Computed values

r2SCAN with a full core hole run on amorphous In-Ga-Zn-O (In:Ga:Zn = 2:1:3), O atom (neighbours Ga at 1.88 Å (which has 4 O), Zn at 2.00 Å (4 O), In at 2.14 Å (5 O), In at 2.38 Å (6 O)), quenched, defect-free, sample ID 7, 1 eV broadening applied, energy calibrant: measured ZnO peak (remark: not checked against measurements; a learned potential made the glass) finished: maximum cross-section σ_max of the 1st of 2 O K-edge absorption peaks = 0.88 Mb, X-ray absorption cross-section σ at the 2nd of 2 O K-edge peaks = 1.20 Mb
rev-vdW-DF2 on r2SCAN+rVV10 geometries run on glassy phosphosilicate network of composition Si32P4O74 with 0.125 P atoms per Si, reaction Si-O + H2S → Si-SH + H-O of one molecule with one Si-O bond, breaking one 1.62 Å bond, chosen for its low saddle-point energy, between an attacked Si with 4 O ligands and a leaving O linking 2 Si at an angle of 132° (remark: the same calculation in r2SCAN+rVV10 missed its lab check on reaction energies; the glass is a bond-switching model) finished: reaction energy relative to the gas-phase molecule and the pristine glass (negative = exothermic) = 0.42 eV
r2SCAN+rVV10 run on non-crystalline SiO2 bearing 4.1 surface OH groups per nm², reaction O-H* + O-Ga(NMe2)2* → (O)2Ga(NMe2)* + HNMe2 (later ligand exchange; following O-H* + Ga(NMe2)3 → O-Ga(NMe2)2* + HNMe2; the grafted Ga is bonded to one O and one OH of the surface), simulation box cross-sectional area: 1.45 nm2 (remark: one patch of a glass that a learned potential made; the starting surface has a lower form) finished: slab HOMO energy vs. vacuum after reaction (any gas-phase product removed) = -6.31 eV, slab LUMO energy relative to vacuum after the reaction step (any gaseous product removed) = -2.35 eV, shift in the cell's dipole toward the vacuum after the step and purge of any gaseous product, referenced to the pre-step surface = 0.59 e Å
LC-ωPBE-D3(BJ)/SMD//B3LYP-D4 run on HF attack on GeH2(GeH3)–OH (molecular model of germanium) in water with cleavage of the Ge–O bond, with 3 extra explicit water molecules and 1 M etchant, via an associative route (remark: this method missed its lab check; no saddle was found, so a constrained structure stands in for it) finished: ΔG of TS2 vs. separated reactants (Ge–O cleavage, 25 °C) = 14.2 kJ mol⁻¹
r2SCAN run on originally bare monoclinic ZrO2(-111) on which O has been replaced by 2 F at 0.8 per nm², recoil ejection of ZrF from the surface, ZrF with its bridging ligands kicked collectively along the outward normal, 5 Zr–O + 1 Zr–F + 1 F–Zr bonds to the surface, Zr depth 1.15 Å below the top atom, cell area 1.33 nm², 0 K (remark: not checked against measurements) finished: rigid separation energy of neutral ZrF from the surface (no atoms relaxed) = 20.87 eV
HSE06 on r2SCAN geometries run on cubic In2O3 (space group Ia-3) in which Mo replaces 3.12% of the In atoms (9.5×10²⁰ cm⁻³), periodically repeated neutral dopants, site with 6 O neighbors and point symmetry -3, r2SCAN lattice constants of the pristine host, no SOC (remark: not checked against measurements; another form is close in energy, and other methods may prefer it) finished: supercell magnetic moment per dopant atom = 3 Bohr magnetons, on-site magnetic moment of molybdenum = 2.53 Bohr magnetons, spin moment on the atoms adjacent to Mo = 0.01 Bohr magnetons
DD-r2SCAN run on ordered Hf0.5Zr0.5O2 in Pc, No. 7, Si_Hf, net magnetization 1 μB (q = +1), 0 μB (q = 0) (remark: it has rearranged away from the named sites; such values missed their lab check) finished: effective vibrational energy ħΩ of the charge +1 state along the +1/0 configuration coordinate = 30 meV, Franck–Condon energy E_FC in final charge state 0, from the ground-state geometry of initial charge state +1 = 1.61 eV, Huang–Rhys factor in charge state 0, starting from the geometry of charge state +1 = 49, effective vibrational energy ħΩ of the charge 0 state along the +1/0 configuration coordinate = 29 meV, full width at half maximum of the emission band at 0 K for electron capture at charge +1 = 0.59 eV
PBEsol run on perovskite BaZrO3 with 1 Nb for Zr and 1 N for O in 8 formula units, lowest arrangement found, stress-free, space group P4 (remark: not checked against measurements) finished: lowest zone-center optical phonon frequency of the 40-atom cell without LO-TO splitting = 41 cm⁻¹, frequency of the highest zone-center optical mode (40 atoms per cell, no LO/TO splitting) = 868 cm⁻¹
r2SCAN+rVV10 run on pristine Rh(111), band of the wag of CH2 bonded to C and two Rh (one mode per cell) at the reacting site before the step Et* + H* → C2H6 (earlier: C2H6 dissociates at a bond to H), computational cell 1.0 nm² in area (remark: such values missed their lab check in r2SCAN+rVV10) finished: ω_harm = 1225 cm⁻¹, harmonic frequency of the deuterated isotopologue (D replacing H) = 982 cm⁻¹
DD-r2SCAN run on wurtzite zinc oxide, (N_O–V_Zn) defect complex, N↑ − N↓ equivalent to 2 μB at q = +1 and 1 μB at q = 0, higher-lying local minimum at q = +1 (remark: one charge is never the lowest (negative U); from an extrapolated curve; such values missed their lab check) finished: Franck–Condon energy E_FC in final charge state 0, from the ground-state geometry of initial charge state +1 = 1.57 eV, Huang–Rhys factor in charge state 0, starting from the geometry of charge state +1 = 43
DD-PBE0 on HSE06 geometries run on rutile TiO2 in P42/mnm, Ir on Ti's site, charge 0, spin 1/2, about C2h symmetry, nucleus: Ir with 6 O at 1.96 to 2.02 Å, part of the defect and with the most spin finished: atomic spin population (Voronoi partitioning) = 0.619 electrons
RPBE//r2SCAN+rVV10 run on tetragonal SrTiO3(001) (SrO termination), clean at the outset, carrying 5.0 adsorbed HBr per nm², reaction HBr(g) → HBr(surface, split or whole), periodic surface cell, 1.21 nm² in area (remark: not checked against measurements; a rebuilt layer, which a real surface needn't reach) finished: coverage-averaged reaction energy, 0 → this coverage = -1.77 eV, incremental reaction energy, averaged from 2.5 per nm² up to this coverage = -1.48 eV